Computed values

According to RPBE, chalcopyrite magnesium silicon diphosphide [No. 122] has a reciprocal of the direction-averaged inverse hole effective mass of 0.354 m_0.